DFT results

wurtzite AlN, (V_N–C_N) defect complex, charge +3, spin 1/2, about Cs symmetry, nucleus: N with 4 Al at 1.88 to 1.92 Å, 3.08 Å from the atom with the most spin, mean of 2 alike by PBEsol on HSE06 geometries → isotropic ¹⁴N hyperfine coupling a 4.12 MHz, axial ¹⁴N hyperfine coupling b (A∥ = a + 2b) 3.92 MHz, quadrupole coupling eQVzz/h of ¹⁴N 0.53 MHz, net spin on the atom (in its Voronoi cell) 0.075 electrons